r2SCAN gives Si₃Ge (P-4m2) doped with aluminum to 1.9×10²⁰ cm⁻³ (0.521% of the silicon sites) (ordered alloy, periodic neutral dopants, site beside 2 Si and 2 Ge, undoped r2SCAN lattice, site symmetry mm2, no SOC) (remark: the same calculation in HSE06 missed its lab check; another form is close in energy, and other methods may prefer it) an optical effective mass along c (undoped host with as many holes in rigid bands) of 0.312 m_e and an optical effective mass perpendicular to c (undoped host with as many holes in rigid bands) of 0.317 m_e.
r2SCAN gives GaAlAs₂ (P-4m2) at a substitutional Mg doping level of 1.4×10²¹/cm³ (12.5% of Al positions) (ordered alloy phase, periodic dopants in the neutral charge state, undoped r2SCAN lattice vectors, spin-orbit effects omitted) (remark: the same calculation in HSE06 missed its lab check) an optical effective mass along c (undoped host with as many holes in rigid bands) of 0.510 m_e and an optical effective mass perpendicular to c (undoped host with as many holes in rigid bands) of 0.510 m_e.